Simulation summary

| Compound | Symmetry | Case | Theory | Remark | Calculated direct band gap [eV] | experiment |
|---|---|---|---|---|---|---|
| trigonal CdH$_2$O$_2$ | P$\bar{3}$m1 | sheet, 2-layer | rev-vdW-DF2 | - | 1.927 | - |
| trigonal GeSi$_2$C$_2$Sn(11$\bar{2}$0) surface | P3m1 | thickness t = 7.1 Å | r²SCAN+D3(BJ)-ATM | - | 0.324 | - |
| trigonal ordered In$_{0.5}$Al$_{0.5}$N(11$\bar{2}$0) surface | P3m1 | thickness t = 10.0 Å | GGA-PBE | - | 0.982 | In0.5Al0.5N (alloy, wurtzite, P63mc): optical gap = 2.56 eV (film, sputtered on sapphire, degenerate n-type 10^20-10^21 cm-3, Burstein-Moss shifted) |
| tetragonal RbGaF$_4$(100) surface | I$\bar{4}$m2 | thickness t = 14.8 Å | HSE06@PBE | - | 7.288 | - |
| Sc2InN3 | Immm | - | GGA-PBEsol | - | 1.591 | - |
| orthorhombic GaB$_2$N$_3$(100) surface | Imm2 | thickness t = 8.2 Å | GGA-PBEsol | - | 2.459 | - |
| monoclinic As$_2$Te$_3$ | C2/m | - | r²SCAN+D3(BJ)-ATM | - | 0.563 | band gap = 1.0 eV (monoclinic, 0 K) |
| trigonal LiCaGaAs$_2$(11$\bar{2}$0) surface | P3m1 | thickness t = 6.2 Å | LDA | - | 0.659 | - |
| K3Sb | P63/mmc | (0001) surface, 16.0 Å film | HSE06@PBE | - | 1.045 | K3Sb (hexagonal, P63/mmc): band gap = 1.1 eV (n-type photocathode) |
| trigonal GeSSe | P3m1 | sheet, 2-layer | HSE06 | - | 1.201 | - |
| rhombohedral ZnInAlO$_4$(11$\bar{2}$0) surface | R3m | thickness t = 4.9 Å | HSE06 | - | 2.703 | - |
| tetragonal Na$_2$CdSnS$_4$ | I$\bar{4}$2m | - | GGA-PBE | - | 2.232 | - |
| Cd2ZnTe3 | I-4m2 | (100) surface, 9.0 Å film | HSE06 | - | 2.348 | - |
| rhombohedral Hf$_2$N$_2$ClBr | R3m | - | LDA | - | 2.401 | - |
| orthorhombic In$_3$P$_2$As | Imm2 | - | GGA-PBEsol | - | 0.218 | - |
| rhombohedral GeSb$_2$Se$_2$Te$_2$ | R3m | - | r²SCAN+rVV10 | - | 0.678 | - |
| monoclinic Ga$_2$Al$_3$P$_2$As$_3$ | Cm | - | HSE06@PBE | - | 2.541 | - |
| rock-salt MgS(110) surface | - | thickness t = 11.0 Å | HSE06@PBE | - | 2.805 | - |
| rhombohedral InBNP(11$\bar{2}$0) surface | R3m | thickness t = 10.2 Å | HSE06 | - | 0.973 | - |
| rhombohedral SrHfCO(11$\bar{2}$0) surface | R3m | thickness t = 6.9 Å | HSE06@PBE | - | 1.554 | - |
| ZnWO4 | P2/c | (001) surface, 10.0 Å film | HSE06@PBE | - | 5.252 | - |
| Li2TiF6 | P42/mnm | - | GGA-PBE | - | 4.515 | - |
| orthorhombic InI(010) surface | Cmcm | thickness t = 12.4 Å | SCAN | - | 2.106 | - |
| monoclinic BaSeS$_3$(001) surface | P2$_1$/m | thickness t = 13.6 Å | HSE06@PBE | - | 1.998 | - |
| rock-salt BaTe(110) surface | Fm$\bar{3}$m | thickness t = 14.7 Å | HSEsol | - | 2.042 | - |
| rhombohedral Cs$_2$HF(11$\bar{2}$0) surface | R$\bar{3}$m | thickness t = 4.3 Å | HSE06@PBE | - | 3.223 | - |
| Ca4Sb2Se | P-6m2 | (11-20) surface, 5.0 Å film | GGA-PBE | - | 1.102 | - |
| orthorhombic CaH$_2$(010) surface | - | thickness t = 7.1 Å | PBE0@PBE | doubtful: the step to a band edge, which was taken from another method's bands, may not hold here | 4.731 | - |
| wurtzite ZnSe(10$\bar{1}$0) surface | P6$_3$mc | thickness t = 10.4 Å | HSE06@PBE | - | 2.737 | bulk ZnSe (wurtzite, P63mc): band gap = 2.8 eV |
| orthorhombic LiBiI$_4$(110) surface | Imma | thickness t = 12.5 Å | GGA-PBEsol | - | 1.780 | - |
| 2H-SiC(10$\bar{1}$0) surface | P6$_3$mc | 8.0 Å thick hydrogen-passivated film | LDA | - | 3.222 | bulk SiC (3C, F-43m): smallest direct gap = 6.0 eV (298 K) |
| ZrSiO4 | F-43m | (110) surface, 8.8 Å film | HSE06@PBE | - | 2.796 | - |